Simulation summary

Calculations on AlLiGeTe4 in I-4 with HSE06 yield a theoretical VBM–CBM gap of 1.4 eV.